Calculated properties

kesterite Cu2ZnSnSe4 (space group I-4), Sb on Sn's site, in the growth that favours it most by r²SCAN with HSE06 band edges -> formation energy E_f of the defect with charge +1 for a Fermi level at the top of the valence band 0.33 eV, formation energy E_f of the defect with charge 0 for a Fermi level at the top of the valence band 0.83 eV, formation energy E_f of the defect with charge -1 for a Fermi level at the top of the valence band 1.72 eV
Cd3BeSe4 (space group P-43m), interstitial Se, in the growth that favours it most by r²SCAN+rVV10 with HSE06 band edges -> formation energy E_f of the defect with charge +2 for a Fermi level at the top of the valence band 1.47 eV, formation energy E_f of the defect with charge +1 for a Fermi level at the top of the valence band 0.97 eV, formation energy E_f of the defect with charge 0 for a Fermi level at the top of the valence band 1.42 eV, formation energy E_f of the defect with charge -2 for a Fermi level at the top of the valence band 4.86 eV
ordered Hg0.5Cd0.5S (space group Pna2_1, #33), substitutional F on the S site, Wyckoff 4a (0.08, 0.62, 0.63), at the chemical potential limit that most favors the defect by r²SCAN+rVV10 with HSE06 band edges (remark: further charges may be stable) -> formation energy E_f of the defect with charge +1 for a Fermi level at the top of the valence band -0.14 eV, formation energy E_f of the defect with charge -1 for a Fermi level at the top of the valence band 2.40 eV
ordered Mg0.5Cd0.5Te (space group Cm, #8), Te antisite on the Cd site, Wyckoff 2a (0.75, 0, 0.25), at the chemical potential limit that most favors the defect by r²SCAN+rVV10 with HSE06 band edges -> formation energy E_f of the defect with charge +2 for a Fermi level at the top of the valence band 0.76 eV, formation energy E_f of the defect with charge +1 for a Fermi level at the top of the valence band 1.04 eV, formation energy E_f of the defect with charge 0 for a Fermi level at the top of the valence band 1.75 eV, formation energy E_f of the defect with charge -1 for a Fermi level at the top of the valence band 3.34 eV, formation energy E_f of the defect with charge -2 for a Fermi level at the top of the valence band 4.98 eV